Simulation summary

MS-PBEl gives A15 niobium-tin (space group Pm-3n, #223) ([001] axis strained uniaxially by +0.8%) a density of states within about 0.2 eV of the Fermi level of 1.338 states/eV per atom.
r2SCAN gives Pd7Pb (space group Fm-3m, #225) a density of states within about 0.2 eV of the Fermi level of 1.185 states/eV per atom, a shear modulus (Hill average) of 36.51 GPa, a Young's modulus (Hill average) of 102.0 GPa, an elastic constant C11 of 186.9 GPa, an elastic constant C12 of 153.6 GPa and an elastic constant C44 of 61.28 GPa.
PBEsol predicts that V5Ir4Pd (space group P4/mmm, #123) has a formation energy of -0.5 eV/atom.
PBEsol predicts that WMoO5 (space group Pmma, #51) has a formation energy of -2.0 eV/atom.
HSE06 gives CdZrSi2O7 (space group C2) (-3% uniaxial strain along [100]) a calculated band gap of 5.6 eV.
PBEsol gives Na4CaBi2 (space group R-3m, #166) a formation energy of -0.5 eV/atom.
AM05 gives Mg2AgGaTe3Se (space group P1, #1) (remark: doubtful: it includes the strain energy of another functional's geometry) an energy relative to the Cm order with 67% unlike pairs of 6.436 meV/atom.
HSE06 gives Li2MgSnS4 (space group I-4) a calculated band gap of 3.7 eV.
MACE-MPA-0 (machine-learned potential) predicts that LaIn2BiSe4 (space group P2/m) has a formation energy of -0.9 eV/atom.
PBEsol predicts that MnFe3Ga4 (space group P4/mmm, #123) (lattice fixed to that of MnFe3Al4) has a mean distance to the nearest neighbour of 2.466 Å and a mean distance from the Ga site to its first shell of neighbours of 2.630 Å.
r2SCAN gives BeTl2TiTe4 (space group Fmm2, #42) a hole mass (harmonic mean over directions) of 0.579 m_e.
PBEsol gives cobalt(II) oxide (space group F-43m, #216) (↑↑↓↓) a density of states within about 0.4 eV of the Fermi level of 0.905 states/eV per atom and an energy relative to the parallel start of -43.12 meV per Co atom.
r2SCAN gives VZnHgGa (space group Amm2, #38) a density of states within about 0.4 eV of the Fermi level of 0.450 states/eV per atom and an energy relative to the Pmmm order of 3.395 meV/atom.
LDA+U predicts that Y3Co2Zn (space group P4/mmm, #123) has a density of states within about 0.2 eV of the Fermi level of 0.749 states/eV per atom, a spin polarisation near the Fermi level of -0.75 % and a largest spin moment on one atom of 0.130 μB.
PET-OMAD-S (machine-learned potential) predicts that LiF2H (space group R-3m, #166) (ε_biax = +1.5% in the (11-20) plane) has an energy relative to the unstrained cell of 1.667 meV/atom and a mean in-plane stress, positive in tension of 2.080 GPa.
PBEsol gives Ba3Mn2FeO9 (space group P3m1, #156) a density of states within about 0.4 eV of the Fermi level of 0.409 states/eV per atom, a spin polarisation near the Fermi level of 34.21 % and a largest spin moment on one atom of 3.046 μB.